First-principles data

With RPBE, we obtain for C diffusion along the coherent interface of Ir(111) with Ru(0001) (1:1 coincidence cell, rotation angle 0°, Ru strained by 0.5% and 0.5%) (remark: the same calculation in r2SCAN missed its lab check; an idealized interface) a barrier to interstitial diffusion of C along [1̄01] of 1.26 eV and a barrier to interstitial diffusion of C along [12̄1] of 1.26 eV. Calculations on C diffusion along the coincidence interface of Mo(110) with N-terminated wurtzite AlN(000-1) (matched at 6:5 surface cells, rotated by 19.5°, AlN strained by 1.4% and -0.6%) with DFT (PBEsol) (remark: the same calculation in r2SCAN missed its lab check; an idealized interface; some host atoms leave their sites in the lowest form) yield a barrier to interstitial diffusion of C along [1̄11] of 1.87 eV and a barrier to interstitial diffusion of C along [11̄2] of 1.87 eV. With DFT (PBEsol), we obtain for C diffusion along the Σ5 (210)[001] symmetric tilt grain boundary in fcc Ag (remark: the same calculation in r2SCAN missed its lab check) a barrier to interstitial diffusion of C along [001] of 0.33 eV and a barrier to interstitial diffusion of C along [12̄0] of 0.48 eV. With RPBE, we obtain for C diffusion along the coincidence interface of Mo(110) with Ta-terminated WC-type TaN(0001) (matched at 15:14 surface cells, rotated by 0.4°, TaN strained by 1.4% and -0.7%) (remark: the same calculation in r2SCAN missed its lab check; an idealized interface) a barrier to interstitial diffusion of C along [1̄11] of 2.77 eV and a barrier to interstitial diffusion of C along [11̄2] of 2.77 eV. Calculations on C diffusion along the Σ19 (331)[1-10] symmetric tilt grain boundary in fcc Cu with r2SCAN meta-GGA (remark: this method missed its lab check) yield a barrier to interstitial diffusion of C along [11̄0] of 0.39 eV and a barrier to interstitial diffusion of C along [116̄] of 1.54 eV. With DFT (PBEsol), we obtain for C migration along a Σ3 [11̄0](111) symmetric tilt boundary of bcc-Mo (remark: the same calculation in r2SCAN missed its lab check) a barrier to interstitial diffusion of C along [11̄0] of 2.07 eV and a barrier to interstitial diffusion of C along [112̄] of 2.11 eV.